Simulation summary

DFT (PBEsol) predicts that CoFeMoSi (#216) has a θD from elastic constants of 450.1 K. DFT (PBEsol) predicts that Ga2InN2As (P3m1) has a θD from elastic constants of 359.5 K. DFT (PBEsol) gives CoRuZrSc (#99) a θD from elastic constants of 400.0 K. HSE06 hybrid DFT predicts that Mg4Sc4ZnNi (Cmmm) has a θD from elastic constants of 392.4 K. MACE-MPA-0 (machine-learned potential) gives YAsO₃ (#160) a θD from elastic constants of 301.1 K. HSE06 hybrid DFT gives Ag₂Na₄Rb₂S₃O (#6) a θD from elastic constants of 147.7 K. DFT (PBEsol) gives Al₂PtRh (#139) a θD from elastic constants of 399.0 K. DFT (PBEsol) gives Ir2GeSb (Pmc21) a θD from elastic constants of 302.6 K. HSE06 hybrid DFT predicts that Sc₃SeTe₂ (#71) has a θD from elastic constants of 299.9 K. DFT (PBEsol) gives In₃PAs₂ (#25) a θD from elastic constants of 251.9 K. DFT (PBEsol) gives MoPd3 (P63/mmc) a θD from elastic constants of 384.8 K. DFT (PBEsol) gives NbScO₄ (#15) a θD from elastic constants of 504.8 K. DFT (PBEsol) gives Bi₂MgSrCs₂ (#115) a θD from elastic constants of 122.2 K. HSE03+SOC gives K5AuO2Te (P4/mmm) a θD from elastic constants of 196.3 K. In the lab, Ti0.75Al0.25 (alloy, α2) shows a Debye temperature of 495 K (calorimetric, low-temperature calorimetry). PET-OMAD-S (machine-learned potential) gives L12 AlTi₃ (#221) a θD from elastic constants of 421.2 K. DFT (PBEsol) predicts that ordered Sr₀.₈Ba₀.₂S (#139) has a θD from elastic constants of 313.3 K. DFT (PBEsol) predicts that Zn₄YMg (#71) has a θD from elastic constants of 318.0 K. PET-MAD-S 1.6 (machine-learned potential) gives AgCuTi₄Zr₂N₂ (#139) a θD from elastic constants of 403.2 K. DFT (PBEsol) gives BaLi₂Te₂ (#164) a θD from elastic constants of 209.1 K. DFT (PBEsol) gives AgAuSr (#187) a θD from elastic constants of 167.1 K. vdW-DF2 predicts that Au₃Cr (#221) has a θD from elastic constants of 161.1 K. DFT (PBEsol) predicts that HgSn₂Pb₂S₅ (#8) has a θD from elastic constants of 218.8 K. DFT (PBEsol) gives InCaSe₂ (#123) a θD from elastic constants of 230.8 K. DFT-LDA gives ordered Zr₀.₅Ti₀.₅PtSi (#115) a θD from elastic constants of 359.2 K. PBE0 predicts that Sc3InYN5 (Imm2) has a θD from elastic constants of 711.9 K. DFT (PBEsol) gives Sr₂CaSb₂ (#164) a θD from elastic constants of 186.2 K. DFT (PBEsol) predicts that ordered Mg₀.₄Zn₀.₆S₀.₂Te₀.₈ (#160) has a θD from elastic constants of 226.4 K. DFT (PBEsol) gives Na4SiCN4 (C2/m) a θD from elastic constants of 400.6 K. DFT (PBEsol) gives CaV2O6 (C2/m) a θD from elastic constants of 398.8 K. DFT (PBEsol) predicts that AlLa₂Si (#26) has a θD from elastic constants of 269.4 K. PET-OMAD-S (machine-learned potential) predicts that ordered Mg₀.₅Hg₀.₅S (#156) has a θD from elastic constants of 198.7 K. DFT (PBEsol) gives BaRh2Si (R-3m) a θD from elastic constants of 221.7 K.